Computed values

Q: What does HSE06 on r2SCAN geometries give for a Zn atom (bonded to 5 O; 3.52 Å from the defect) at interstitial H (charge -1; as H on metal; nearest metals Ga at 1.5 Å, Ga at 2.3 Å, Zn at 2.5 Å, Zn at 3.0 Å and Ga at 3.1 Å) in amorphous In-Ga-Zn-O (In:Ga:Zn = 1:1:4) (remark: such values missed their lab check; a learned potential made the glass; usually not the lowest form at this charge)?
A: The quadrupole coupling C_Q of ⁶⁷Zn is 27.1 MHz.